Computed values

## monoclinic MoP2 [C2/m, monoclinic], (001)-plane biaxial strain: +3%
HSE results
density of states within about 0.2 eV of the Fermi level: 0.178 states/eV per atom
energy relative to the unstrained cell: 30.13 meV/atom
mean in-plane stress, positive in tension: 10.64 GPa